Within HSE, a vacancy of Ge next to interstitial F in diamond-cubic Ge (Fd-3m) (at the measured lattice, charge -2, spin 1/2, about C1 symmetry, nucleus: Ge with 4 Ge at 2.45 to 2.49 Å, 7.57 Å from the atom with the most spin) (remark: probably depends on the cell's size; sensitive to the k-mesh; the isotropic part lacks core polarization) is found to have a principal ⁷³Ge hyperfine value (smallest in size) of -8.20 MHz, a principal ⁷³Ge hyperfine value (middle in size) of -8.52 MHz and a principal ⁷³Ge hyperfine value (largest in size) of -13.8 MHz.
Within HSE, the Ge vacancy paired with H at an interstitial site (V_{Ge}–H_{i}) in rutile GeO2 (P4_2/mnm) (charge -2, spin 1/2, about Cs symmetry, nucleus: Ge with 6 O at 1.78 to 1.95 Å, 3.37 Å from the atom with the most spin, mean of 2 alike) (remark: the isotropic part lacks core polarization) is found to have a principal ⁷³Ge hyperfine value (smallest in size) of 0.70 MHz, a principal ⁷³Ge hyperfine value (middle in size) of 0.91 MHz and a principal ⁷³Ge hyperfine value (largest in size) of 0.96 MHz.
N on Si's site in zinc-blende SiGe (F-43m) (an ordered alloy, charge 0, spin 1/2, about Td symmetry, nucleus: Ge with 1 N at 2.13 Å and 3 Si at 2.44 Å, with the most spin, mean of 4 alike) was studied in HSE (remark: the isotropic part lacks core polarization), where its principal ⁷³Ge hyperfine value (smallest in size) equals -34.0 MHz, its principal ⁷³Ge hyperfine value (middle in size) equals -34.0 MHz and its principal ⁷³Ge hyperfine value (largest in size) equals -44.8 MHz.